crystal, space group, method, volume per atom [Å3/atom]
rhombohedral NbTa₂Se₃, R32, DFT-HSE06, 17.3